Computed values

Na4RhO4 in I4/m | MACE-MPA-0 (machine-learned potential) | shear modulus (Hill average): 19.98 GPa | Young's modulus (Hill average): 51.54 GPa | elastic constant C11: 63.65 GPa | elastic constant C12: 18.06 GPa | elastic constant C13: 30.24 GPa | elastic constant C33: 96.38 GPa
ordered ZnSe<sub>0.5</sub>Te<sub>0.5</sub> in P3m1, trigonal, +1% biaxial strain in the (10-10) plane | PBE | hole mass (harmonic mean over directions): 0.180 m_e | energy relative to the unstrained cell: 1.309 meV/atom | mean in-plane stress, positive in tension: 0.890 GPa
FeRuS<sub>4</sub> in P2/m, monoclinic | LDA | bulk modulus: 186 GPa
ordered In<sub>1.5</sub>Al<sub>0.5</sub>O<sub>3</sub> in R3, rhombohedral, -2.4% biaxial strain in the (0001) plane | PBEsol | calculated band gap: 1.91 eV
Ge<sub>2</sub>Si in Fm-3m, cubic | GFN1-xTB (tight binding) (remark: without LO-TO splitting) | highest zone-center phonon: 180 cm-1
Li2FeCuO4 in I-4m2, -1.5% uniaxial strain along [001] | PBEsol | magnetic moment: 0.47 μB/atom
CoMgO<sub>2</sub> in Pmn2<sub>1</sub>, orthorhombic, -1% biaxial strain in the (010) plane | PBEsol | magnetic moment: 0.75 μB/atom
CsCl-type InRh in Pm-3m | PBE | density of states within about 0.2 eV of the Fermi level: 0.553 states/eV per atom | mean Fermi velocity: 3.887 10⁵ m/s
copper gallium sulfide in Amm2, orthorhombic | SevenNet-0+D3(BJ) (machine-learned potential) | transverse speed of sound in a polycrystal: 2.067 km/s | elastic Debye temperature: 261.9 K [expt.: CuGaS2 (I-42d): Debye temperature = 356 K (T to 0 K limit)]
AlCoNiPt in Pmm2, orthorhombic | EAM (force field) | shear modulus (Hill average): 46.78 GPa | Young's modulus (Hill average): 127.4 GPa | Poisson's ratio (Hill average): 0.361 | longitudinal speed of sound in a polycrystal: 4.470 km/s | transverse speed of sound in a polycrystal: 2.083 km/s | elastic Debye temperature: 296.4 K
Cs2PbF6 in Fm-3m, on the lattice of Cs2GeF6 | PBE | calculated smallest direct gap: 3.742 eV
AlLi<sub>2</sub>Ti in Fm-3m, cubic | PBE | lowest optical phonon at the zone centre (negative if imaginary): 231.1 cm⁻¹